Simulation summary

r²SCAN on r²SCAN+rVV10 geometries run on slab model of the orthorhombic Pca21 ZrO₂ (101) surface (free-standing, 8 cation layers), spontaneous polarization along c, positive termination takes up 2 OH⁻ and negative termination 2 H⁺, both per 37 Å² (remark: not checked against measurements) finished: energy of the crystal that it was cut from relative to the bulk monoclinic (P21/c) phase = 50.0 meV per cation